Computed values

Q: What does HISS give for CsHgBiF6 (cesium mercury bismuth fluoride) (P312)?
A: The C33 is 17.46 GPa, the C44 is 7.87 GPa, the Poisson's ratio (Voigt–Reuss–Hill average) is 0.368, the aggregate compressional wave velocity VP is 2.394 km s⁻¹, the transverse sound velocity vt of the polycrystalline aggregate is 1.093 km s⁻¹ and the θD from elastic constants is 128.2 K.

Task: estimate the r²SCAN result for PbSn4SeTe4 (I4mm) (remark: doubtful: the gap is so narrow that the bands may be inverted).
Answer: electron effective mass m* 0.20 m_0

Task: estimate the SCAN+rVV10 result for ZrO2 (zirconium oxide) (Pca21) (remark: doubtful: it includes the strain energy of another functional's geometry).
Answer: energy per atom referenced to the P21/c structure 11.46 meV atom⁻¹

Q: What does r²SCAN give for Ti2GaSn intermetallic (I-4m2)?
A: The formation energy is -0.40 eV/atom.

Task: estimate the r²SCAN+D3(BJ) result for Li2H4O2BrI (Pmm2) (+1% uniaxial strain along [001]).
Answer: total energy per atom referenced to zero strain 0.145 meV atom⁻¹ and stress along the uniaxial loading direction (positive for tension) 0.340 GPa

Task: estimate the WC result for Ga4Ge3O14Si (R-3m) (remark: doubtful).
Answer: reciprocal of the direction-averaged inverse hole effective mass 1.316 m_0

Task: estimate the SG4 result for Zr2Si2TeSe (P4mm) (remark: doubtful: it relaxed to a cell whose proportions differ from the given one's by over 8%).
Answer: DOS within ~0.4 eV of EF 0.179 states/eV per atom

Task: estimate the N12 result for PdCu3 intermetallic (I4/mmm).
Answer: theoretical band gap 0.00 eV
Experiment gives PdCu3 (Fm-3m) a band gap of 0 eV (a metal, no gap).

Q: What does r²SCAN+D3(BJ) give for HfSn2S3Se3 (P3m1)?
A: The formation energy is -0.91 eV/atom.

Q: What does r²SCAN give for K3CrMo2O6 (potassium chromium molybdenum oxide) (C2/m) (remark: not the ground state; doubtful: the cell isn't fully relaxed)?
A: The V/N is 12.6 Å^3/atom.

Q: What does DD-RSH-CAM give for CaWO4 (calcium tungsten oxide) (I41/a) (-1.5% uniaxial strain parallel to [001])?
A: The theoretical band gap is 7.48 eV.

Task: estimate the SevenNet-0 (machine-learned potential) result for Al3Ga2N3P2 (R3m) (pressure: 7.5 GPa) (remark: doubtful: it relaxed to a cell whose proportions differ from the given one's by over 8%).
Answer: lowest ω_opt(Γ) (< 0 if imaginary) 43.08 cm^-1